Computed values

CsLi2BS3 [Pnma] | r2SCAN+rVV10 | crystallographic density Dx 2.67 g cm⁻³ | signed distance to the hull of all other phases (positive above) -11 meV per atom | atomization energy per atom 4.04 eV atom⁻¹
ZnCa₂Ge₃ [P6/mmm] | r2SCAN meta-GGA | E_f -0.52 eV atom⁻¹
ordered Mg₀.₈Cd₀.₂S [R3m] | DD-r2SCANH with spin-orbit coupling | theoretical E_gap 4.29 eV
Ag2In2TeS3 [C2] | r2SCAN meta-GGA | crystallographic density Dx 5.20 g cm⁻³ | signed distance to the hull of all other phases (positive above) 21 meV per atom | atomization energy per atom 3.22 eV atom⁻¹
CuCoHf₂Ge₂ [P2₁/m] | r2SCAN meta-GGA | mean atomic volume 15.4 A^3/atom
Nb₂LaRb₂O₇ [Cmcm], (100) surface | r2SCAN meta-GGA | WF 1.70 eV
Th2N2Te [I4/mmm] | r2SCAN meta-GGA | E_f -2.08 eV atom⁻¹
pilsenite (Bi₄Te₃) [R3̄m], (101̄7) surface | r2SCAN+D4 | WF 4.12 eV
BiCd2O2(AsO4) [Cmc21] | perturbation theory (r2SCAN) | ε∞ used in AMSET 4.1
ZrTaN [P4/nmm] | r2SCAN meta-GGA | E_f -1.27 eV atom⁻¹
BiAlCdTe [Pmn2₁] | r2SCAN meta-GGA | mean atomic volume 33.5 A^3/atom
Cr₂CoO₄ spinel, temperature: 300 | Boltzmann equation in PBEsol | phonon ⟨Γ/ω⟩ at room temperature (PBEsol, BTE) 0.66 % | fraction of lattice thermal conductivity due to wave-like tunneling at room temperature from the Boltzmann transport equation with PBEsol 1.44 %